tetragonal CdPbSb$_2$ (P$\bar{4}$m2, #115), at 2 GPa / DFT (PBE) / mean Fermi velocity: 4.603 10⁵ m/s
Ag (Im-3m) / DFT (PBEsol) / mean Fermi velocity: 13.73 10⁵ m/s / elastic constant C11: 110.1 GPa / elastic constant C12: 120.9 GPa / elastic constant C44: 67.97 GPa
hexagonal Ag$_2$InSn (P$\bar{6}$m2, #187), -1.5% uniaxial strain along [0001] / DFT (PBEsol) (remark: doubtful) / mean Fermi velocity: 9.432 10⁵ m/s
orthorhombic AgAu$_2$ (Immm, #71), -4.5% biaxial strain in the (001) plane / DFT (PBE) (remark: doubtful) / mean Fermi velocity: 11.78 10⁵ m/s
TiMg (R-3m) / DFT (PBE) / mean Fermi velocity: 2.584 10⁵ m/s
CuSiSb2 (P4/mmm), at 2 GPa / AM05 (remark: doubtful) / mean Fermi velocity: 10.16 10⁵ m/s
hexagonal HfN (P6$_3$/mmc, #194) / vdW-DF-C09 (remark: doubtful) / mean Fermi velocity: 5.091 10⁵ m/s
hcp Zn, +2% uniaxial strain along [0001] / DFT (LDA) (remark: doubtful) / mean Fermi velocity: 14.57 10⁵ m/s
hexagonal CoSi (P6$_3$/mmc, #194) / RPBE (remark: doubtful) / mean Fermi velocity: 3.453 10⁵ m/s
cubic Pt$_3$Fe (Pm$\bar{3}$m, #221), on the lattice of Ni3Fe / DFT (PBE) (remark: doubtful) / mean Fermi velocity: 3.736 10⁵ m/s / spin polarisation near the Fermi level: -30.88 %
cubic In (Pm$\bar{3}$m, #221) / optB88-vdW (remark: doubtful) / mean Fermi velocity: 12.71 10⁵ m/s
cubic TiCo$_2$Mn (Fm$\bar{3}$m, #225) / DFT (LDA) / mean Fermi velocity: 2.637 10⁵ m/s / largest spin moment on one atom: 2.773 μB
NiAs-type ZrTe / revPBE (remark: doubtful) / mean Fermi velocity: 3.111 10⁵ m/s
1T-GeSe2 (P-3m1), on the lattice of SnSe2 / DFT (PBE) / mean Fermi velocity: 3.054 10⁵ m/s
HoB2 (P6/mmm) / DFT (PBE) / mean Fermi velocity: 2.634 10⁵ m/s / largest spin moment on one atom: 3.779 μB
full-Heusler MnCo$_2$Sb / revPBE / mean Fermi velocity: 5.008 10⁵ m/s / largest spin moment on one atom: 3.384 μB
NiAs-type CrSb (P6$_3$/mmc, #194), at 10 GPa / DFT (LDA) (remark: doubtful) / mean Fermi velocity: 2.976 10⁵ m/s
orthorhombic CoAuC$_2$ (Amm2, #38) / DFT (PBE) / mean Fermi velocity: 3.683 10⁵ m/s / spin polarisation near the Fermi level: -52.33 % / largest spin moment on one atom: 1.576 μB
orthorhombic FeCoPdNi (Pmmm, #47) / DFT (r2SCAN) (remark: doubtful) / mean Fermi velocity: 5.183 10⁵ m/s
orthorhombic WSi (Cmmm, #65) / DFT (PBEsol) (remark: doubtful) / mean Fermi velocity: 8.116 10⁵ m/s
orthorhombic Sn$_2$NTe (Pmm2, #25) / LAK (remark: doubtful) / mean Fermi velocity: 8.028 10⁵ m/s
trigonal Ru$_2$PtNi (P3m1, #156), -1.5% biaxial strain in the (0001) plane, other dimensions held / optB88-vdW / mean Fermi velocity: 3.185 10⁵ m/s / energy relative to the unstrained cell: 12.10 meV/atom / mean in-plane stress, positive in tension: -10.13 GPa
tetragonal FePt$_2$Ni (P4/mmm, #123) / DFT (PBEsol) / mean Fermi velocity: 3.405 10⁵ m/s / spin polarisation near the Fermi level: -54.46 % / largest spin moment on one atom: 3.106 μB / Drude plasma energy (mean over directions): 6.061 eV / Drude plasma energy (in the basal plane): 6.194 eV / Drude plasma energy (along c): 5.787 eV
cubic Li$_3$Cu (Pm$\bar{3}$m, #221) / DFT (r2SCAN) (remark: doubtful) / mean Fermi velocity: 6.892 10⁵ m/s